DFT results

At the DFT (PBE) level, the (100) face of Si5C (space group Imm2, no. 44) (3.5 Å film) shows a valence band maximum below the vacuum level of 5.19 eV.
According to DFT (PBEsol), Mg2Cd2ZnCuO6 (space group Cm) has a V/N of 13.1 Å³ per atom.
At the r2SCAN meta-GGA level, the (11-20) surface of wurtzite MgO (space group P63mc) (9.9 Å film) (remark: doubtful: it includes the strain energy of another functional's geometry) shows a surface formation energy of 1.57 J/m². Experimentally, MgO (Fm-3m) has a surface energy of 1.2 J/m² (single crystal, solid-vapour).
According to DFT (PBE), Bi incorporated on the Ge sublattice (BiGe) in SnGe2SiO8 (space group C2, no. 5) (1 in 4) has a total spin moment m_s of the cell of 1 μB and a largest on-site spin moment of 0.287 μB.
At the DFT (PBEsol) level, a neutral Zn interstitial in Zn6SSe5 (space group P3m1) (48-atom cell) (remark: doubtful) shows a total spin moment m_s of the cell of 0.214 μB and a largest on-site spin moment of 0.049 μB.
According to DFT (PBE), Mg4ZnHg3Se2Te6 (space group Cm, no. 8) has an electron effective mass m* of 0.08 m_0.
According to HSE06@PBE, a thin (111)-oriented layer of dirubidium sulfide (Rb2S) (about 9 Å thick) has a computed E_g (direct) of 2.760 eV.
According to DFT (PBEsol), the (110) face of zincblende aluminum monophosphide (17.5 Å film) has a computed E_g (direct) of 1.495 eV. Experimentally, bulk AlP (F-43m) has a smallest direct gap of 3.62 eV.
According to DFT (PBE), the (010) face of iron diantimonide (FeSb2) (space group Pnnm, no. 58) (9.8 Å film) has an average nearest-neighbor distance of 2.563 Å, a slab thickness between the outermost nuclei of 8.586 Å and a shortest interatomic contact of 2.544 Å.
At the GLLB-SC level, the (110) face of zincblende Si0.5Ge0.5 (4.0 Å film, hydrogen-capped) shows a computed band-gap energy of 3.25 eV. Experiment gives Si0.5Ge0.5 (alloy, amorphous) an optical gap of 1.45 eV (film, hydrogenated a-Si,Ge:H, about 50 at.% Ge, glow discharge, Tauc plot).
According to PBE+D3, Sn substituting for Ga in InGaZnO4 (space group R3m) (1 in 4) (remark: doubtful: it includes the strain energy of another functional's geometry) has a substitution energy E_sub of 2.10 eV.
At the DFT (PBEsol) level, a neutral Al vacancy (site 4 of 4) in InGaAl2N4 (space group Cm) (32-atom cell) shows an average displacement of first-nearest-neighbor atoms away from the defect site of 0.300 Å and a maximum host-atom displacement Δr_max of 0.332 Å.
According to r2SCAN meta-GGA, Ti2NbN3 (space group I4/mmm) has a ΔE_f of -1.70 eV/atom.
According to SCAN, the (11-20) face of ordered Ga0.2Al0.8P (space group R3m, no. 160) (3.9 Å film) has an electron affinity χ of 3.73 eV.
According to HSE06 hybrid DFT, the (100) face of Zn2NCl (space group Pna2_1, no. 33) (9.1 Å film) has an electron affinity χ of 3.38 eV.
According to r2SCAN+D3(BJ)-ATM, the (110) surface of TiZrC2 (space group P4/mmm) (15.9 Å film) has a vacuum work function of 4.11 eV.
At the HSE06@PBE level, a neutral Cl monovacancy (VCl) in caesium chloride (CsCl) (space group Cmmm, no. 65) (under -3% of biaxial strain in the (110) plane, 32-atom cell) shows a computed largest energy gap near the Fermi level of 4.937 eV, a computed E_gap (HOMO-LUMO) of 0.880 eV, a total spin moment m_s of the cell of 1 μB and a largest on-site spin moment of 0.007 μB. Measurements on undoped CsCl (Pm-3m) find a band gap of 8.3 eV.
At the rev-vdW-DF2 level, a sheet of Ge2MnTe4 (space group R3m) (1 layer) shows an average nearest-neighbor distance of 2.742 Å, a thickness t measured between outermost atomic centres of 10.65 Å and a lattice parameter a of 3.980 Å.
At the DFT (PBEsol) level, Pb2HfZrO6 (space group P4/mmm, no. 123) shows a ΔE_f of -2.58 eV/atom.
According to r2SCAN+D3(BJ), As incorporated on the S sublattice (AsS) (next to 3 Nb) in NbMoSSe3 (space group P3m1, no. 156) (1 in 6) has a substitution energy E_sub of 2.22 eV.
At the DFT (PBE) level, Si incorporated on the In sublattice (SiIn) in InBP2 (space group P3m1, no. 156) (11.1% Si) shows a lattice parameter a of 3.629 Å, a unit cell dimension c of 6.306 Å, an avg. dopant–NN distance (4 neighbors) of 2.263 Å and a change in cell volume per atom of -2.090 %.
At the DFT (PBE) level, Cd6SSe5 (space group Cm) shows a lattice parameter a of 16.10 Å, a lattice parameter b of 4.355 Å and a unit cell dimension c of 10.37 Å.
At the DFT (PBEsol) level, a (010) film of NiTi (about 10 Å thick, with Pt for the outermost Ni) shows an average nearest-neighbor distance of 2.482 Å, a thickness t measured between outermost atomic centres of 8.183 Å and a substituent–host nearest-neighbor distance in the film of 2.489 Å.
According to PET-OMat-S (machine-learned potential), In2GaN3 (space group Cm, no. 8) has a Debye temperature (elastic) of 437.6 K.